Compound, Space group, Case, Method, Result
HfSrTeO6, No. 149, -, HSE06 hybrid DFT, formation energy -2.42 eV atom⁻¹
CdCs2GeI6, No. 6, -, r2SCAN meta-GGA, formation energy -1.03 eV atom⁻¹
NaAgHgCl5, Cc, -, r²SCAN+rVV10, magnetic moment per atom 0.00 μB/atom
intermetallic Ce2Rh2In, No. 127, -, r2SCAN meta-GGA, atomic volume 21.6 Å3/atom
Heusler GaVNi2, -, "double counting: fixed, kelvin: 600", PBEsol+DMFT at 600 K with a fixed double counting, magnetic-ion contribution to the states at the poorer edge of the DMFT gap (0 if there is no gap or a wide band sets it) 0.0 %
KCuMn3Se4 (potassium copper manganese selenide), No. 67, -, r2SCAN meta-GGA, atomic volume 26.4 Å3/atom
Hf7O8N4, P-1, -, GGA-PBE, computed electronic band gap 3.16 eV
Mn2O4H, No. 12, -, r²SCAN+U, largest site-resolved magnetic moment 3.40 Bohr magnetons; saturation magnetization 0.65 T; energy of the lowest non-ferromagnetic order relative to the ferromagnetic state -18 meV per magnetic atom
LaOs2Si2, I4/mmm, -, r2SCAN meta-GGA, B0 139 GPa
yttrium borate (YBO3), No. 63, -, r²SCAN+U, computed electronic band gap 4.84 eV
MnNi2TeO6, No. 146, -, r²SCAN+U, mass density 6.04 g/cm³; energy relative to competing phases -4 meV atom⁻¹
Be4OF6, No. 186, -, "r²SCAN+rVV10, at 0 K, by one route", spontaneous polarisation 64.1 μC cm⁻²
PaU3Sb5 (protactinium uranium antimonide), No. 193, -, r²SCAN+rVV10, mass density 10.58 g/cm³; energy relative to competing phases 0 meV atom⁻¹; E_coh 4.96 eV atom⁻¹; DOS(EF) 0.56 per eV per atom
Rb13O7, Imm2, -, r2SCAN meta-GGA, mass density 3.81 g/cm³; energy relative to competing phases 36 meV atom⁻¹; E_coh 2.51 eV atom⁻¹; DOS(EF) 0.68 per eV per atom
SbBrF2, C2, -, r²SCAN+D4, atomic volume 22.1 Å3/atom
NaRb2IO5, No. 107, -, GGA-PBE, formation energy -1.06 eV atom⁻¹